With r2SCAN on HSE06 geometries, we obtain for oxygen in an interstitial position in 4H-carborundum (4H, q = +1, S = 1/2, approx. Cs point group) a combined contribution of all carbon atoms to the net spin magnetisation of 0.88 electrons, a combined contribution of all oxygen atoms to the net spin magnetisation of 0.05 electrons and a combined contribution of all silicon atoms to the net spin magnetisation of 0.07 electrons.